Q: What does DFT (PBEsol) give for the (001) surface of TiRuGe (P4/nmm) (12.1 Å film)?
A: The vacuum work function is 3.92 eV.

Q: What does r2SCAN+D3(BJ) give for Bi5SbTe9 (Cm)?
A: The average layer-to-layer distance is 10.46 Å.

Q: What does DFT (PBE) give for the (11-20) surface plane of TiTaC2 (R-3m) (7.7 Å thick film)?
A: The vacuum work function is 3.60 eV.

Task: estimate the DFT (PBEsol) result for the (0 1 0) surface plane of Zr2NbCN2 (Imm2) (9.1 Å thick film).
Answer: DOS within ~0.2 eV of E_F 0.388 states/eV per atom

Task: estimate the PBEsol+D3(BJ) result for ordered Na0.75Li1.25O (P-43m).
Answer: ΔE_f -1.59 eV per atom

Q: What does DFT (r2SCAN) give for the (10-10) surface of In3Al3SbP2As3 (P31m) (12.4 Å film)?
A: The valence band maximum below the vacuum level is 5.30 eV.

Q: What does DFT (PBEsol) give for neutral interstitial hydrogen in ordered Al0.75In0.25Sb (P-43m) (32 atoms per supercell, pure elements as reference)?
A: The E_f is 1.18 eV.

Task: estimate the DFT (PBEsol) result for a neutral vacant hafnium site in m-HfO2 (24-atom host supercell).
Answer: average outward breathing displacement of the defect's nearest neighbours 0.210 Å and max. displacement of host atoms 0.672 Å